Computed values

Ti2V2Si2C (space group Cm, no. 8), at a pressure of 3 GPa
functional: DFT (r2SCAN)
volume per atom: 13.0 A^3/atom